Relaxed structures from a DFT study of the gas-phase protolysis HfFI3 + HF → HfF2I2 + HI

They can include metastable forms and fragments. Learned potentials proposed many of the starting structures.

The reactants' complex (2 F, 1 H, 1 Hf and 3 I atoms, singlet), relaxed in ωB97X-D3(BJ):
7
pbc="F F F"
Hf -0.229 0.457 0.416
F -0.646 2.167 1.064
I -2.646 -0.656 0.373
I 0.869 1.265 -1.941
I 1.401 -0.415 2.331
F 0.444 -1.598 -0.725
H 0.806 -1.221 -1.519
